crystal	symmetry	system	method	remark	result
Pt1 Se6 Sn1 Ti1	No. 149	-	HSE12	-	calculated bandgap 1.08 eV
Br5 In1 Rb2	No. 123	-	DFT-HSE06	-	formation energy per atom -1.49 eV per atom
Cu1 Pt3 Sc2 Si4	No. 115	-	vdW-DF3-opt2	-	electronic density of states near the Fermi level (within about 0.4 eV) 0.454 states/eV per atom
Ca2 Pd6 Si1	No. 166	-	DFT-PBEsol	-	lowest zone-center optical phonon frequency (negative if imaginary) 90.71 cm-1
3R delafossite YCuO₂	-	silicon-for-oxygen substitution (SiO), 1/14 substitution	DFT-HSE06	-	lattice parameter a 3.537 Å; c-axis lattice parameter 17.55 Å; mean dopant–nearest-neighbour distance 2.061 Å; change in average atomic volume 3.413 %
Si1 Ta1 Zr1 (1 0 0) surface	No. 129	3.8 Å thick	DFT (LDA)	doubtful: it includes the strain energy of another functional's geometry	surface energy σ 2.60 J/m2
Nb8 V1	No. 139	neutral niobium vacancy (Vac_Nb) (8-fold site), 27-site supercell, μ_V at the V-rich limit	DFT-PBEsol	-	E_form 2.79 eV
Pd1 Sc1 Zn4	No. 216	neutral zinc vacancy (VZn), 24 atoms per supercell	HSEsol+SOC	doubtful	electronic density of states near the Fermi level (within about 0.4 eV) 0.444 states/eV per atom